Pt2NiCu3 (space group C2/m, No. 12); DFT (PBEsol); formation energy -0.1 eV per atom